Calculated properties

C occupying one Si site near the interface between (1-100)-oriented 4H-SiC and its SiO2 overlayer, interface 1, 2.8 Å deep in SiC (4H polytype), site with C coordination number 4
functional: HSE06 hybrid DFT
remark: one site in one model; one charge is only metastable; not converged with the cell's size; this method missed its lab check
E(0/-2) − EV in terms of the 4H-SiC valence band edge: 3.42 eV
thermodynamic charge-transition level ε(0/-2) below the conduction-band minimum of 4H-SiC: -0.29 eV
defect level (0/-2) above EV of a-SiO2: 5.58 eV
separation between the amorphous SiO2 conduction-band edge and the 0/-2 trap level, EC − Et: 1.90 eV
E(-1/-2) − EV in terms of the 4H-SiC valence band edge: 3.36 eV
thermodynamic charge-transition level ε(-1/-2) below the conduction-band minimum of 4H-SiC: -0.22 eV